formula & symmetry & system & method & remark & result \\
\hline
AlCu & P6/mmm, No. 191 & - & HSEsol & - & density of states within about 0.2 eV of the Fermi level 0.248 states/eV per atom \\
Ca₂InPN₄ & Pmn2₁, No. 31 & - & r2SCAN & without LO-TO splitting & highest zone-center phonon 932 cm⁻¹ \\
HfSnSe₄ & C2/m, No. 12 & - & HSE06+D3(BJ) & - & formation energy -0.9 eV per atom \\
Ti₃VSi₄ & Pmmm, No. 47 & - & r2SCAN & - & lattice constant a 3.525 Å; lattice constant b 4.209 Å; lattice constant c 7.541 Å; density 4.554 g/cm³; mean distance to the nearest neighbour 2.568 Å \\
BaSrFe₂O₆ & Fm3̄m, No. 225 & - & HSE06 & - & energy of mixing from BaFeO3 and SrFeO3 in the Pm-3m structure 9.433 meV/atom; Poisson's ratio (Hill average) 0.239; longitudinal speed of sound in a polycrystal 6.960 km/s; transverse speed of sound in a polycrystal 4.076 km/s; elastic Debye temperature 591.5 K \\
LaAg₂Al₂ & I4/mmm, No. 139 & at p = 6 GPa & PET-OMAD-S (machine-learned potential) & doubtful: it relaxed to a cell whose proportions differ from the given one's by over 8% & volume 19 Å³ per atom \\
AuPbAs & P3m1, No. 156 & - & HSE06 & without LO-TO splitting & highest zone-center phonon 169 cm⁻¹ \\
H & I4/mmm, No. 139 & at p = 1 GPa & HSE06+D3 & doubtful: two programs disagree under rVV10 & volume 8 Å³ per atom \\
2H-GeC & - & - & GFN1-xTB (tight binding) & - & volume 12 Å³ per atom \\
CsO & Cmce, No. 64 & +0.75% axial strain in the [010] direction & GAM & - & energy relative to the unstrained cell 0.079 meV/atom; uniaxial stress, positive in tension 0.211 GPa \\
BeZn₃Te₄ & P4̄3m, No. 215 & - & r2SCAN & - & volume 27 Å³ per atom \\
InAlSe₃ & Cc, No. 9 & - & PBEsol & - & shear modulus (Hill average) 16.14 GPa; Young's modulus (Hill average) 40.30 GPa; Poisson's ratio (Hill average) 0.249; longitudinal speed of sound in a polycrystal 3.199 km/s; transverse speed of sound in a polycrystal 1.850 km/s \\
CaAl4As4Se & R3m & - & optB88-vdW & doubtful: it includes the strain energy of another functional's geometry & formation energy -0.8 eV per atom \\
NiCd2Zn3O6 & R3 & - & r2SCAN & - & density 6.102 g/cm³; mean distance to the nearest neighbour 1.996 Å; lattice constant a 5.738 Å; lattice constant c 16.48 Å; mean distance from the Ni site to its 4 nearest neighbours 1.952 Å \\
Hf₂PtPd & P4/mmm, No. 123 & - & TM & doubtful: it includes the strain energy of another functional's geometry & formation energy -0.8 eV per atom \\
Cs2Li3I5 & C2/m & at 8 GPa & HSE06 & - & computed band gap 4.5 eV \\
Li₂YScSe₄ & P2/m, No. 10 & - & r2SCAN & - & formation energy -1.9 eV per atom \\
Li3PO4 & P-3m1 & - & r2SCAN+D3(BJ) & doubtful: two programs disagree under rVV10 & lattice constant c 4.931 Å \\
ScCu₃ & Fm3̄m, No. 225 & - & SevenNet-0 (machine-learned potential) & - & volume 14 Å³ per atom \\
SrNiZnAl₂ & I4mm, No. 107 & keeping the SrPtZnAl₂ lattice & r2SCAN & without LO-TO splitting & highest zone-center phonon 269 cm⁻¹ \\
Ba₂SrPbTe₃S & Pm, No. 6 & - & LDA (VWN) & doubtful: it includes the strain energy of another functional's geometry & energy of mixing from Ba2SrPbTe4 and Ba2SrPbS4 in the P2/m structure 24.53 meV/atom \\
ordered GaP₀.₈As₀.₂ & Imm2, No. 44 & - & r2SCAN & - & lowest optical phonon at the zone centre (negative if imaginary) 77.88 cm⁻¹; mean lattice thermal conductivity at 300 K 48.27 W/(m K); mean lattice thermal conductivity at 300 K with a single isotope of each element 50.31 W/(m K) \\
Y₂GeO₅ & Cmc2₁, No. 36 & - & PBEsol & - & elastic Debye temperature 450.6 K \\
CuIn₂Sn₂ & Fmm2, No. 42 & - & vdW-DF & - & computed band gap 0.0 eV \\